First-principles data

- diamond cubic Si in Fd-3m: DFT (r2SCAN) ρ 2.31 g cm⁻³, decomposition energy ΔEd (compound minus competing phases) 0 meV atom⁻¹, atomization energy per atom 4.67 eV per atom [experimental value: density = 2.329 g/cm³ (diamond, 300 K), cohesive energy = 109 kcal/mol (298 K)]